DFT results

formula  case  theory  remark  result
amorphous indium gallium zinc oxide with an atomic ratio of In:Ga:Zn = 1:2:1  O atom (bonded to 2 Ga and 1 Zn; 3.91 Å from the defect) at an O vacancy (charge +2; the missing O was bonded to 2 In, 1 Ga and 1 Zn; nearest metals In at 2.3 Å, In at 2.5 Å, Ga at 2.5 Å, Zn at 2.5 Å and In at 3.3 Å)  HSE06 on r²SCAN geometries  such values missed their lab check; a learned potential made the glass  C_Q(¹⁷O) 5.21 MHz
bare monoclinic ZrO2(-111)  reaction Zr(NMe2)4 → Zr(NMe2)3* + NMe2* (dissociative adsorption), 1.33 nm² supercell  HSE06-D3(BJ)//r²SCAN+rVV10  r2SCAN+rVV10 missed its lab check on barriers; a higher saddle may lie on the way; a lower path may exist; other bonds change too; the saddle covers only a later part of the step; the saddle covers only part of the step  Ea,rev 0.38 eV